WSeTe, neutral Va_W in a sheet, 36-atom cell, from the pure elements by SevenNet-l3i5 (machine-learned potential) => formation energy 1.47 eV
ordered HfS₀.₅Se₁.₅ [P3m1, no. 156], neutral Va_Se (site 6 of 6), 36-atom cell, from the pure elements by MACE-MPA-0+D3(BJ) (machine-learned potential) => formation energy 3.10 eV
YAlO₃ [Imma, no. 74], neutral Va_Y, 40-atom cell, from the pure elements by r2SCAN => formation energy 13.63 eV
YScN₂ [Cm, no. 8], neutral Y_Sc (site 1 of 3), 36-atom cell, from the pure elements by LDA (remark: doubtful: it includes the strain energy of another functional's geometry) => formation energy 0.39 eV
Ba₃CaRu₂O₉ [P6₃/mmc, no. 194], neutral Va_Ru, 30-atom cell, from the pure elements by AM05 (remark: doubtful: it includes the strain energy of another functional's geometry) => formation energy 7.49 eV
4H-ZnS [P63mc], neutral F interstitial, under +2.4% of biaxial strain in the (0001) plane, 32-atom cell, S-rich by PBE => formation energy -0.60 eV
ZnGeCl6, neutral Zn vacancy in a sheet, 32-atom cell, from the pure elements by PBE => formation energy 5.19 eV
GeSi5N8 [Pm], neutral N vacancy (site 3 of 8), 28-atom cell, from the pure elements by SevenNet-0 (machine-learned potential) => formation energy 4.05 eV
tetragonal spinel LiZnNbO₄, neutral Oᵢ, 28-atom cell, from the pure elements by PBEsol => formation energy 1.30 eV
ZrSn₃S₈ [R3̄m, no. 166], neutral Va_S (next to 3 Sn), 24-atom cell, from the pure elements by PET-MAD-S 1.6 (machine-learned potential) => formation energy 1.73 eV
ordered Cd₀.₅Hg₀.₅Te [P3m1, no. 156], neutral Hg_Cd, 36-atom cell, from the pure elements by PET-OMat-S (machine-learned potential) => formation energy 0.61 eV
SnGeO2 [P4/nmm], neutral Ge vacancy, 32-atom cell, from the pure elements by r²SCAN+rVV10 => formation energy 0.79 eV
YAu₄Ag [F4̄3m, no. 216], neutral Y_Au, 24-atom cell, from the pure elements by LDA (remark: doubtful: it includes the strain energy of another functional's geometry) => formation energy -0.92 eV
δ-Pd₂Al₃ [P3̄m1, no. 164], neutral Al_Pd, 30-atom cell, Al-rich by PBE => formation energy 0.05 eV
InAlPSb [Pmm2, no. 25], neutral Va_Al, 32-atom cell, from the pure elements by PET-OMat-S (machine-learned potential) => formation energy 2.40 eV
Sn2SiGe3 [P3m1], neutral Sn vacancy (site 1 of 4), 36-atom cell, from the pure elements by MACE-MPA-0 (machine-learned potential) => formation energy 1.82 eV